First-principles data

| crystal | symmetry | case | method | remark | result |
|---|---|---|---|---|---|
| HfSnS2Te2 | P-3m1 | - | rVV10 | doubtful | N(E) within ~0.4 eV of EF 0.252 states/eV per atom |
| RuPtAl2 | No. 123 | substitutional Ni on the Pt site (Ni_Pt), 1/8 substitution | GGA-PBEsol | - | N(E) within ~0.4 eV of EF 0.205 states/eV per atom |
| 211 MAX phase Ta2AlC | - | substitutional Hg on the Al site (Hg_Al), 1/8 substitution | r2SCAN meta-GGA | - | N(E) within ~0.4 eV of EF 0.313 states/eV per atom |
| B11 TiAg | - | substitutional Zr on the Ti site (Zr_Ti), 1/16 substitution | AM05 | - | N(E) within ~0.4 eV of EF 0.590 states/eV per atom |
| Ir4Zn3Si | No. 139 | substitutional In on the Zn site (In_Zn) (14-fold site), 1/12 substitution | r²SCAN+D3(BJ)+SOC | - | N(E) within ~0.4 eV of EF 0.264 states/eV per atom |
| K2AgCuF6 | I4/mmm | neutral F vacancy, 30-atom cell | HISS | - | N(E) within ~0.4 eV of EF 0.217 states/eV per atom |
| Mg2Ag5Cu | Pbam | neutral Ag-on-Mg antisite, 32-atom cell | GGA-PBEsol | - | N(E) within ~0.4 eV of EF 0.284 states/eV per atom |
| Mg2RuSn | P63/mmc | - | r2SCAN meta-GGA | doubtful: the average over energy may be far from the value at the Fermi level itself, and can even change the other way | N(E) within ~0.4 eV of EF 0.575 states/eV per atom |
| Hf3Pt2NiAl3 | No. 157 | - | HISS | - | N(E) within ~0.4 eV of EF 0.219 states/eV per atom |
| Ge10Si5C | No. 6 | substitutional In on the Ge site (In_Ge) (site 3 of 10), 1/20 substitution | GFN1-xTB (tight binding) | - | N(E) within ~0.4 eV of EF 0.139 states/eV per atom |
| YB4 | No. 127 | substitutional Br on the B site (Br_B) (site 2 of 3), 6.25% Br doping | GGA-PBEsol | - | N(E) within ~0.4 eV of EF 0.219 states/eV per atom |
| Mg3ZrCu4 | No. 166 | substitutional Sc on the Zr site (Sc_Zr), 1/4 substitution | GGA-PBEsol | - | N(E) within ~0.4 eV of EF 0.446 states/eV per atom |
| Cu6NbO8 | Fm-3m | - | r²SCAN+D3(BJ) | - | N(E) within ~0.4 eV of EF 0.474 states/eV per atom |
| V5Pd | No. 12 | substitutional Ag on the Pd site (Ag_Pd), 1/4 substitution | GGA-PBEsol | - | N(E) within ~0.4 eV of EF 1.036 states/eV per atom |
| NbCrN | No. 129 | - | SCAN+rVV10 | - | N(E) within ~0.4 eV of EF 0.366 states/eV per atom |
| Hf6GaSb2 | No. 189 | substitutional As on the Sb site (As_Sb), 1/6 substitution | r²SCAN+rVV10 | - | N(E) within ~0.4 eV of EF 0.343 states/eV per atom |
| YPdBC | No. 129 | neutral B vacancy (V_B), 32-site supercell | r2SCAN meta-GGA | - | N(E) within ~0.4 eV of EF 0.183 states/eV per atom |
| MnSi2 | No. 139 | - | GGA-PBEsol | - | N(E) within ~0.4 eV of EF 0.349 states/eV per atom; spin polarisation near the Fermi level 54.15 %; largest on-site spin moment 0.994 μB; magnetocrystalline anisotropy energy (positive for an easy axis) 0.009 meV per atom; MAE per unit volume (positive for easy-axis anisotropy) 0.122 MJ/m³; μ_orb of the most magnetic element -0.002 μB |
| ScAl2Si2 | No. 164 | substitutional Mn on the Sc site (Mn_Sc), 7.14% Mn doping | GGA-PBEsol | doubtful: the k-mesh, or the interpolation on it, may be too coarse | N(E) within ~0.4 eV of EF 0.358 states/eV per atom |
| TaNbMoRh | No. 216 | neutral Mo on the Ta site (Mo_Ta), 32-site supercell | AM05 | - | N(E) within ~0.4 eV of EF 0.877 states/eV per atom |
| RuIr3 | No. 221 | - | r2SCAN meta-GGA | - | N(E) within ~0.4 eV of EF 0.857 states/eV per atom |
| CaCu2P2 | No. 139 | substitutional Cl on the P site (Cl_P), 1/18 substitution | DFT-LDA | - | N(E) within ~0.4 eV of EF 0.286 states/eV per atom |
| NbVCr4 | No. 216 | - | TPSS | - | N(E) within ~0.4 eV of EF 1.180 states/eV per atom |
| Au3SbBi2 | No. 63 | - | r2SCAN meta-GGA | - | N(E) within ~0.4 eV of EF 0.412 states/eV per atom |
| Pt6Pd2Cu | P-6m2 | Ir substituting for Pt (next to 3 Pd and 9 Pt), 4.17% Ir | GGA-PBEsol | doubtful | N(E) within ~0.4 eV of EF 1.347 states/eV per atom |
| CrNi3S4 | No. 215 | - | rMS-RPBEl | - | N(E) within ~0.4 eV of EF 0.647 states/eV per atom; spin polarisation near the Fermi level -28.58 %; largest on-site spin moment 0.357 μB |
| HfIrCoAl | No. 119 | - | r2SCAN meta-GGA | - | N(E) within ~0.4 eV of EF 0.246 states/eV per atom; spin polarisation near the Fermi level 93.83 %; shear modulus (VRH average) 91.81 GPa; VRH Young's modulus 238.5 GPa; elastic stiffness constant C11 333.4 GPa; elastic stiffness constant C12 105.6 GPa |
| Ti3Ag2 | No. 139 | neutral Ti on the Ag site (Ti_Ag), 25-site supercell | HSE06 hybrid DFT | - | N(E) within ~0.4 eV of EF 0.807 states/eV per atom |
| HfNbPtS6 | P3m1 | neutral Pt-on-S antisite (site 6 of 6), 36-atom cell | r²SCAN+rVV10 | - | N(E) within ~0.4 eV of EF 0.282 states/eV per atom |
| δ′-NbN | No. 194 | substitutional As on the N site (As_N), 1/18 substitution | HSE12s | - | N(E) within ~0.4 eV of EF 0.175 states/eV per atom |
| Ta7Mo | Cmmm | Hf substituting for Ta (next to 8 Ta), 14.3% Hf | AM05 | - | N(E) within ~0.4 eV of EF 1.217 states/eV per atom |
| Ti3Nb2Ru6Al | No. 25 | substitutional Ta on the Ti site (Ta_Ti) (next to 8 Ru), 1/6 substitution | r2SCAN meta-GGA | doubtful: the average over energy may be far from the value at the Fermi level itself, and can even change the other way | N(E) within ~0.4 eV of EF 0.605 states/eV per atom |